crystal  symmetry  system  theory  result
As3Ge2SbZn2  C2, No. 5  -  r2SCAN meta-GGA  lattice thermal conductivity along the most conductive direction at 300 K (BTE, r2SCAN) 16.05 W/mK
HgTe3Y4  Cmmm, No. 65  (201) face  r²SCAN+rVV10  work function 3.29 eV